r²SCAN+U run on SrFe12O19 (space group P63/mmc), (10-10) surface finished: adsorption energy of H = -1.95 eV